| formula | symmetry | method | first-order pressure coefficient of the electronic gap [meV/GPa] | calculated volume deformation potential of the band gap aV [eV] | calculated dE_g^dir/d ln V [eV] | d ln μ/d ln V of the magnetic moment μ | bulk modulus under hydrostatic loading [GPa] |
|---|---|---|---|---|---|---|---|
| BaNi(SeO4)2 | R-3 | r2SCAN+U | 3.5 | -0.18 | -0.56 | -0.01 | 52.6 |